First-principles data

We ran RPBE on the FeB-type TiSi(010) / 4 atomic planes of hcp Ru(0001) / FeB-type TiSi(010) junction (bottom layer first, near-coincidence cell with 3, 15 and 3 surface unit cells, strain no more than 2.1%, twist angles between neighbouring crystals' close-packed directions θ<sub>1</sub> = 8°, θ<sub>2</sub> = 8°) (remark: the same calculation in r2SCAN missed its lab check; an idealized interface; a lower structure may exist) and found that its work of adhesion W<sub>ad</sub> between the Ru layer and the top TiSi layer is 3.62 J m⁻². When the Si-terminated fluorite CoSi2(111) / 3 atomic planes of Ta-terminated rock-salt TaN(111) / Si-terminated fluorite CoSi2(111) junction (stack listed bottom to top, 9:13:9 surface unit cells, maximum strain 0.4%, twist between close-packed rows of successive crystals 14° then 14°, leads aligned) is calculated with r2SCAN (remark: this method missed its lab check; an idealized interface), the W<sub>adh</sub> of the upper CoSi<sub>2</sub> on TaN is 4.03 J m⁻². When the Si-terminated fluorite CoSi2(111) / CsCl-type IrAl(110) junction (listed from the bottom up, strained by up to 2.3%, each crystal's close-packed rows turned from the last one's by 9°) is calculated with PBEsol (remark: the same calculation in r2SCAN missed its lab check; an idealized interface), the interfacial work of adhesion between the CoSi<sub>2</sub> underlayer and the IrAl overlayer is 2.82 J m⁻². When the hcp Ru(0001) / CsCl-type IrAl(110) junction (listed from the bottom up, matched at 10:5 surface cells, strained by up to 2.4%, close-packed rows parallel) is calculated with r2SCAN (remark: this method missed its lab check; an idealized interface), the adhesion work of IrAl atop Ru is 4.17 J m⁻². We ran RPBE on the hcp Ru(0001) / D022 Al3Ti(112) junction (bottom-to-top order, 13:3 surface-cell match, maximum strain 2%, 21° twist between close-packed rows of successive crystals) (remark: the same calculation in r2SCAN missed its lab check; an idealized interface) and found that its adhesion work of Al<sub>3</sub>Ti atop Ru is 3.49 J m⁻². We ran RPBE on the coincidence interface of W(110) with N-terminated TiN(111) (14:13 surface unit cells, twist angle 0.8°, in-plane strain in TiN of 0.8% and -2.2%) (remark: the same calculation in r2SCAN missed its lab check; an idealized interface) and found that its interfacial adhesion energy is 3.82 J m⁻² and its work of separation, with each side retaining its own interfacial atoms is 4.11 J m⁻². When the fcc Rh(111) / 4 atomic planes of fcc Ir(111) / fcc Rh(111) junction (listed from the bottom up, strained by up to 0.8%, close-packed rows parallel, the two leads aligned) is calculated with r2SCAN (remark: this method missed its lab check; an idealized interface; it has moments that may be an artifact; a lower structure may exist), the Ir/upper Rh interface work of adhesion is 4.80 J m⁻². When the CsCl-type NiAl(110) / 11 atomic planes of Ta-terminated rock-salt TaN(111) / CsCl-type NiAl(110) junction (listed from the bottom up, matched at 8:11:8 surface cells, strained by up to 2.4%, each crystal's close-packed rows turned from the last one's by 8° then 8°) is calculated with PBEsol (remark: the same calculation in r2SCAN missed its lab check; an idealized interface; a layer is distorted or partly rebuilt; a lower structure may exist), the W<sub>adh</sub> of the upper NiAl on TaN is 4.19 J m⁻². When the fcc Cu(111) / Al4-terminated Pnma Al3Ni(011) junction (listed from the bottom up, matched at 20:2 surface cells, strained by up to 2.1%, each crystal's close-packed rows turned from the last one's by 7°) is calculated with PBEsol (remark: the same calculation in r2SCAN missed its lab check; an idealized interface), the adhesion work of Al<sub>3</sub>Ni atop Cu is 2.76 J m⁻². When the C2/m CuAl(010) / 4 atomic planes of hcp Ru(0001) / C2/m CuAl(010) junction (bottom layer first, near-coincidence cell with 1, 11 and 1 surface unit cells, strain no more than 3.5%, twist angles between neighbouring crystals' close-packed directions θ<sub>1</sub> = 5°, θ<sub>2</sub> = 5°) is calculated with RPBE (remark: the same calculation in r2SCAN missed its lab check; an idealized interface), the work of adhesion W<sub>ad</sub> between the Ru layer and the top CuAl layer is 3.37 J m⁻². We ran r2SCAN on the bcc Mo(110) / C54 TiSi2(001) junction (listed from the bottom up, matched at 11:4 surface cells, strained by up to 2%, each crystal's close-packed rows turned from the last one's by 12°, with a the shortest axis and c the longest) (remark: this method missed its lab check; an idealized interface) and found that its adhesion work of TiSi<sub>2</sub> atop Mo is 4.10 J m⁻². We ran PBEsol on Ti-terminated rock-salt TiN(111), 7 atomic planes thick, sandwiched between MnP-type NiSi(010) (bottom layer first, near-coincidence cell with 4, 15 and 4 surface unit cells, strain no more than 3.7%, twist angles between neighbouring crystals' close-packed directions θ<sub>1</sub> = 5°, θ<sub>2</sub> = 5°) (remark: the same calculation in r2SCAN missed its lab check; an idealized interface) and found that its W<sub>adh</sub> of the upper NiSi on TiN is 4.42 J m⁻². We ran PBEsol on the CsCl-type RuAl(110) / 4 atomic planes of Mo2N (fcc metal with ordered N in half of its octahedral holes)(001) / CsCl-type RuAl(110) junction (bottom layer first, near-coincidence cell with 7, 5 and 7 surface unit cells, strain no more than 1.2%, twist angles between neighbouring crystals' close-packed directions θ<sub>1</sub> = 9°, θ<sub>2</sub> = 9°) (remark: the same calculation in r2SCAN missed its lab check; an idealized interface) and found that its W<sub>adh</sub> of the upper RuAl on Mo<sub>2</sub>N is 3.43 J m⁻². When the bcc Mo(110) / Al3-terminated C15 Al2La(111) junction (lowest layer listed first, 12 and 3 surface cells matched, strain within 2.7%, close-packed rows parallel) is calculated with r2SCAN (remark: this method missed its lab check; an idealized interface), the adhesion work of Al<sub>2</sub>La atop Mo is 3.69 J m⁻². We ran RPBE on the fcc iridium (111) junction with a 4-atomic-plane hcp titanium (0001) liner (layers given from bottom to top, coincidence supercell of 16:13:16 surface cells, strain ≤ 1.8%, close-packed directions rotated by 14° then 14° from one crystal to the next, leads in twin orientation) (remark: the same calculation in r2SCAN missed its lab check; an idealized interface) and found that its Ti/upper Ir interface work of adhesion is 4.84 J m⁻². We ran RPBE on the Ru(hcp)/Mo(bcc) interface in the (0001)/(001) orientation (bottom-to-top order, 5:3 surface-cell match, maximum strain 2.6%, 14° twist between close-packed rows of successive crystals) (remark: the same calculation in r2SCAN missed its lab check; an idealized interface; a lower structure may exist) and found that its work of adhesion between the lower Ru and the upper Mo is 4.03 J m⁻². We ran PBEsol on the fcc Rh(111) / 4 atomic planes of fcc Al(111) / fcc Rh(111) junction (bottom layer first, strain ≤ 3.2%, close-packed directions parallel, both leads aligned) (remark: the same calculation in r2SCAN missed its lab check; an idealized interface) and found that its Al/upper Rh interface work of adhesion is 5.19 J m⁻². When the bcc W(110) / Al-terminated θ-CuAl2(110) junction (bottom-to-top order, 11:4 surface-cell match, maximum strain 2.3%, 13° twist between close-packed rows of successive crystals) is calculated with PBEsol (remark: the same calculation in r2SCAN missed its lab check; an idealized interface; a lower structure may exist), the adhesion work of CuAl<sub>2</sub> atop W is 3.74 J m⁻². We ran r2SCAN on the bcc Mo(110) / C2/m CuAl(010) junction (bottom-to-top order, 19:2 surface-cell match, maximum strain 0.6%, 2° twist between close-packed rows of successive crystals) (remark: this method missed its lab check; an idealized interface) and found that its adhesion work of CuAl atop Mo is 3.58 J m⁻². When the fcc Ir(111) / D022 Al3Nb(112) junction (listed from the bottom up, matched at 13:3 surface cells, strained by up to 2.2%, each crystal's close-packed rows turned from the last one's by 21°) is calculated with r2SCAN (remark: this method missed its lab check; an idealized interface), the adhesion work of Al<sub>3</sub>Nb atop Ir is 4.29 J m⁻². We ran r2SCAN on the fcc Cu(111) / bcc W(110) junction (bottom-to-top order, 10:8 surface-cell match, maximum strain 1.2%, 6° twist between close-packed rows of successive crystals) (remark: this method missed its lab check; an idealized interface) and found that its work of adhesion between the lower Cu and the upper W is 3.81 J m⁻². When the hcp Ru(0001) / 1 atomic plane of bcc Ta(110) / hcp Ru(0001) junction (bottom layer first, near-coincidence cell with 11, 9 and 11 surface unit cells, strain no more than 0.1%, twist angles between neighbouring crystals' close-packed directions θ<sub>1</sub> = 5°, θ<sub>2</sub> = 5°) is calculated with PBEsol (remark: the same calculation in r2SCAN missed its lab check; an idealized interface), the Ta/upper Ru interface work of adhesion is 5.64 J m⁻². We ran PBEsol on the fcc Cu(111) / 3 atomic planes of N-terminated rock-salt TiN(111) / hcp Ru(0001) junction (bottom layer first, near-coincidence cell with 13, 9 and 12 surface unit cells, strain no more than 2.5%, twist angles between neighbouring crystals' close-packed directions θ<sub>1</sub> = 14°, θ<sub>2</sub> = 30°) (remark: the same calculation in r2SCAN missed its lab check; an idealized interface) and found that its W<sub>ad</sub> of the Cu(bottom)/TiN interface is 2.40 J m⁻² and its interfacial adhesion energy of the top Ru on TiN is 5.37 J m⁻². When hcp Ru(0001) / Ta-terminated rocksalt TaN(111) (7 atomic planes) / hcp Ru(0001) (bottom layer first, near-coincidence cell with 4, 3 and 4 surface unit cells, strain no more than 0.3%, twist angles between neighbouring crystals' close-packed directions θ<sub>1</sub> = 30°, θ<sub>2</sub> = 30°) is calculated with r2SCAN (remark: this method missed its lab check; an idealized interface), the interfacial adhesion energy of the top Ru on TaN is 5.86 J m⁻².